{"compound": "rhombohedral Mg2AlCr3S8", "space_group": "R-3m", "system": "at 300 K", "method": "DFT-r2SCAN", "median mean free path (MFP) of heat-conducting phonons [nm]": 140, "median group speed of heat-conducting phonon modes [km s⁻¹]": 3.6, "median lifetime of heat-carrying phonons [ps]": 30}
{"compound": "orthorhombic potassium stannate (K2SnO3)", "space_group": "Pnma", "system": "at 300 K", "method": "DFT-r2SCAN", "median mean free path (MFP) of heat-conducting phonons [nm]": 2.5, "median group speed of heat-conducting phonon modes [km s⁻¹]": 2.3, "median lifetime of heat-carrying phonons [ps]": 1.3}